Simulation summary

Within TASK, arsenic on the aluminum site near the interface of Al2O3 on cation-terminated In0.5Ga0.5As(001) (1.5 Å into the amorphous Al2O3 from interface 1, the upper cation-terminated (001) face of In0.5Ga0.5As against Al2O3, at a site bonded to 4 O) (remark: one site in one model; one charge is only metastable; includes a wider rearrangement of the stack; not converged with the cell's size; the same calculation in HSE06 missed its lab check) is found to have a transition level above valence band of In0.5Ga0.5As (0/-2) of 1.55 eV and a transition level above valence band of In0.5Ga0.5As (-1/-2) of 1.58 eV.
Within TASK, a P-site vacancy with F added, near the interface of pseudomorphic In0.5Ga0.5As on InP(001) (2.3 angstroms inside the InP from interface 1) (remark: one site in one model; includes a wider rearrangement of the stack; the same calculation in HSE06 missed its lab check) is found to have a transition level above valence band of In0.5Ga0.5As (+2/0) of 0.19 eV.